r²SCAN predicts that Pd$_{12}$AuIn$_{3}$ (P4/mmm) has a mean Bader charge on palladium atoms of -0.20 e, a mean Bader charge on gold atoms of -0.16 e and a mean Bader charge on indium atoms of 0.85 e.

r²SCAN predicts that Cu$_{9}$Se$_{8}$ (P1) has a ρλ product along the least favorable axis of 20.2 ×10⁻¹⁶ Ω m².

r²SCAN predicts that SrPt$_{2}$B (P6$_{2}$22) has a shear modulus G of 41.6 GPa, a modulus of elasticity of 112 GPa, a Poisson ratio (ν) of 0.35, a crystallographic density D$_{x}$ of 11.6 g/cc, an incompressibility K of 123 GPa and a universal anisotropy index A^U of 0.12.

r²SCAN gives BaMo3O10 (P21/c) a stiffness coefficient c$_{46}$ of -2.3 GPa.

r²SCAN gives CaMg2Rh2 (P4/mbm) a V$_{zz}$(Ca) of 4.38 ×10²¹ V/m², an asymmetry parameter η of the Ca EFG tensor of 0.00, an absolute value of eQV_zz/h at the calcium nucleus of 4.32 MHz, a highest-frequency Ca NQR line of 0.925 MHz, a V$_{zz}$(Mg) of 0.86 ×10²¹ V/m² and an asymmetry parameter η of the Mg EFG tensor of 0.72.

r2SCAN+rVV10 predicts that Rb$_{2}$InBr$_{3}$ (C2/c) has a m$_{e}$* at 7° from c of 0.46 mₑ, a m$_{n}$* at 7° to the bc-plane normal of 1.4 mₑ and an effective mass of electrons along the crystallographic b axis of 2.8 mₑ.

r2SCAN+rVV10 shifted to the HSE06 gap gives NH$_{4}$K$_{5}$Zn$_{4}$Sn$_{5}$S$_{17}$ (I$\bar{4}$m2) an ordinary refractive index at 589 nm of 2.18 and a refractive index at 589 nm for light polarized along c of 2.17.

r²SCAN predicts that Hf$_{6}$CuTe$_{2}$ (P$\bar{6}$2m) has a V$_{zz}$(Cu) of -5.08 ×10²¹ V/m², an asymmetry parameter η of the Cu EFG tensor of 0.00, an absolute value of eQV_zz/h at the copper nucleus of 27.0 MHz, a highest-frequency Cu NQR line of 13.5 MHz, a V$_{zz}$(Te) of -3.64 ×10²¹ V/m² and an asymmetry parameter η of the Te EFG tensor of 0.00.